First-principles data

crystal & symmetry & case & theory & remark & result \\
\hline
MnIn2O4 & #227 & - & DFT (PBEsol) & - & cell volume per atom 13.1 A^3/atom \\
MgZnO2 & P3m1 & -1.6% uniaxial strain along [0001] & DFT (PBE) & - & strain energy 1.192 meV atom⁻¹; σ (uniaxial, tension positive) -1.756 GPa \\
GeSi4C5 & #160 & - & GFN1-xTB (tight binding) & without LO-TO splitting & highest-frequency Γ mode without LO–TO splitting 770 cm^-1 \\
AgCuSn8 & #21 & - & DFT (PBE) & - & density 7.277 g cm⁻³; mean nearest-neighbour (NN) spacing 2.817 Å; cell parameter along the c axis 6.554 Å; mean distance between the silver site and the 8 closest atoms 2.945 Å \\
CdHgTe2 & P3m1 & +2% biaxial strain in the (0001) plane, other dimensions held & DFT (PBEsol) & - & lowest Γ-point phonon frequency excluding acoustic modes (imaginary reported as negative) 24.65 cm^-1 \\
tungsten ditelluride & - & nanosheet, under an in-plane biaxial strain of +0.5% & optB86b-vdW & - & electron affinity 3.80 eV \\
LiPd7 & #225 & - & GFN1-xTB (tight binding) & - & cell volume per atom 15.3 A^3/atom \\
Ga2NP & #156 & - & PET-OMat-S (machine-learned potential) & - & cell volume per atom 16.1 A^3/atom \\